First-principles data

MgMnPt₄Au₂N₂ [#139] by DFT-PBEsol (remark: not the ground state) => C44 45.90 GPa, largest atomic spin magnetic moment 2.978 Bohr magnetons
AgGa₂AsTe₂ [#119] by DFT-PBEsol => C44 26.08 GPa, Voigt-Reuss-Hill Poisson ratio ν_VRH 0.327, longitudinal acoustic velocity (polycrystalline average) 3.758 km s⁻¹, polycrystalline shear wave velocity 1.907 km s⁻¹, Debye characteristic temperature from elastic data 211.2 K
Ca2AgIn [Fm-3m] by HSE12s => C44 31.98 GPa, Voigt-Reuss-Hill Poisson ratio ν_VRH 0.276, longitudinal acoustic velocity (polycrystalline average) 3.640 km s⁻¹, polycrystalline shear wave velocity 2.024 km s⁻¹, Debye characteristic temperature from elastic data 221.4 K
ZrNi₂Ge [#194] by MACE-MPA-0 (machine-learned potential) => C44 78.78 GPa, Voigt-Reuss-Hill Poisson ratio ν_VRH 0.292, longitudinal acoustic velocity (polycrystalline average) 5.875 km s⁻¹, polycrystalline shear wave velocity 3.183 km s⁻¹, Debye characteristic temperature from elastic data 433.6 K
In₃Ga₃Al₂As₈ [#160] by PET-OMAD-S (machine-learned potential) => C44 26.09 GPa, Voigt-Reuss-Hill Poisson ratio ν_VRH 0.283, estimated Vickers hardness (empirical correlation) 4.548 GPa, longitudinal acoustic velocity (polycrystalline average) 4.440 km s⁻¹, polycrystalline shear wave velocity 2.443 km s⁻¹, Debye characteristic temperature from elastic data 277.9 K
Bi₆O₈S [#148] by DFT-PBEsol => C44 18.91 GPa, Voigt-Reuss-Hill Poisson ratio ν_VRH 0.200, longitudinal acoustic velocity (polycrystalline average) 2.700 km s⁻¹, polycrystalline shear wave velocity 1.654 km s⁻¹, Debye characteristic temperature from elastic data 209.3 K
WRh₅Al₄ [#123] by SevenNet-l3i5 (machine-learned potential) => C44 97.58 GPa, Voigt-Reuss-Hill Poisson ratio ν_VRH 0.356, longitudinal acoustic velocity (polycrystalline average) 5.551 km s⁻¹, polycrystalline shear wave velocity 2.627 km s⁻¹, Debye characteristic temperature from elastic data 365.7 K
Mg₃Au₂In [#123] by MACE-MPA-0 (machine-learned potential) => C44 28.02 GPa, Voigt-Reuss-Hill Poisson ratio ν_VRH 0.331, longitudinal acoustic velocity (polycrystalline average) 3.168 km s⁻¹, polycrystalline shear wave velocity 1.591 km s⁻¹, Debye characteristic temperature from elastic data 196.6 K
Zr2IrCo3 [R-3m] by PET-OMat-S (machine-learned potential) => C44 86.78 GPa, Voigt-Reuss-Hill Poisson ratio ν_VRH 0.301, longitudinal acoustic velocity (polycrystalline average) 5.261 km s⁻¹, polycrystalline shear wave velocity 2.808 km s⁻¹, Debye characteristic temperature from elastic data 382.5 K
CuAl2Se4 [P-42m] by PET-OMAD-S (machine-learned potential) => C44 1.10 GPa, Voigt-Reuss-Hill Poisson ratio ν_VRH 0.437, longitudinal acoustic velocity (polycrystalline average) 3.414 km s⁻¹, polycrystalline shear wave velocity 1.143 km s⁻¹, Debye characteristic temperature from elastic data 137.0 K
Ba₃HfSnPbO₉ [#156] by MACE-MPA-0+D3(BJ) (machine-learned potential) => C44 84.65 GPa, Voigt-Reuss-Hill Poisson ratio ν_VRH 0.257, longitudinal acoustic velocity (polycrystalline average) 5.601 km s⁻¹, polycrystalline shear wave velocity 3.205 km s⁻¹, Debye characteristic temperature from elastic data 429.9 K
cadmium metaphosphate [#162] by PET-MAD-S 1.6 (machine-learned potential) => C44 55.19 GPa, Voigt-Reuss-Hill Poisson ratio ν_VRH 0.278, longitudinal acoustic velocity (polycrystalline average) 7.768 km s⁻¹, polycrystalline shear wave velocity 4.308 km s⁻¹, Debye characteristic temperature from elastic data 669.5 K